Calculated properties

1. EuRhB (I4/mmm): PBE site magnetic moment (max.) 6.74 Bohr magnetons, net magnetization 0.00 T, modulus of the electron spin polarization P(EF) 0.0 %, E(lowest non-FM order) − E(FM) -3 meV per magnetic atom
2. Sr2Ni2O5 (Pbam): r²SCAN net spin moment 0.00 Bohr magnetons per atom
3. ScRh3Si7 (R-3c): r²SCAN computed electronic band gap 0.00 eV
4. HfW2O6 (P4_2/mnm): HSE06 computed electronic band gap 0.32 eV
5. AlCl2F (C2/m): optB86b-vdW volume 19.9 Å3/atom
6. SrIF (P4/nmm): r²SCAN volume 27.8 Å3/atom
7. CeRu5Al4 (C2/m), spin polarisation off: r²SCAN enthalpy of formation -0.61 eV/atom
8. C15 HoIr2: PBE (remark: 4f moments left out) net spin moment 0.00 Bohr magnetons per atom; vs experiment: saturation moment per atom = 2.48 μB (cubic Laves)
9. nickel ditelluride (Pa-3): r²SCAN+rVV10 density 8.11 g/cm3, signed distance to the hull of all other phases (positive above) 61 meV per atom, E_coh per atom 3.49 eV/atom, DOS at the Fermi level 0.40 per eV per atom; vs experiment: NiTe2 (CdI2 type, P-3m1): density = 7.52 g/cm³ (X-ray density, second preparation, X-ray powder diffraction)
10. YCo2Ni (R-3m): r²SCAN net spin moment 0.00 Bohr magnetons per atom
11. Mn3RhPt4 (Cmmm): r²SCAN with spin-orbit coupling, self-consistent self-consistent r2SCAN magnetocrystalline anisotropy constant K 1.45 MJ/m³, MCA energy per magnetic atom calculated self-consistently with r²SCAN 0.352 meV
12. ZrSb (P6_3/mmc): PBE net spin moment 0.00 Bohr magnetons per atom